Computed values

formula  symmetry  functional  average volume per atom [Å^3/atom]
Cs6Cu3FeTa2Se4S8  Fddd  r²SCAN  31.6